NiSi thermal ALD recipe (substrate: Ni/Si-terminated NiSi(111), pulse order: Ni(acac)2, SiHCl3, H2), doses: 10 Pa for 2 s then 100 Pa for 10 s then 100 Pa for 10 s, with 5 s purges, acac: acetylacetonate; a mean-field microkinetic model on r2SCAN+rVV10//rev-vdW-DF2 (worse than guessing on published processes) (remark: this model missed its lab check; growth from the precursor alone may be false; the model has no sink for the precursor's carbon, so any that stays limits growth; some by-products' volatility is assumed; saturation is unsure, as dense layers rebuild the surface; no growth of NiSi, with solid SiC favoured; that may be false, as this functional puts deposition too far uphill; the cycles swing, perhaps falsely, and their mean is taken); net Ni growth per cycle (400 °C) 0.029 atoms/nm²; net Si growth per cycle (400 °C) 0.061 atoms/nm²
thermal ALD of Ni2Si on Ni-terminated δ-Ni2Si(100) (axes b < a < c) from NiCp(NO), then SiHCl3, then H2, doses: 10 Pa for 2 s then 100 Pa for 10 s then 100 Pa for 10 s, with 5 s purges; a mean-field microkinetic model on RPBE//rev-vdW-DF2 (worse than guessing on published processes) (remark: this model missed its lab check; the precursor already loosens a ligand as it lands; the model has no sink for the precursor's carbon, so any that stays limits growth; some by-products' volatility is assumed; self-limited growth); net Ni growth per cycle (200 °C) 1.5 atoms/nm²; net Si growth per cycle (200 °C) 0.69 atoms/nm²; net Ni growth per cycle (300 °C) 1.6 atoms/nm²; net Si growth per cycle (300 °C) 0.59 atoms/nm²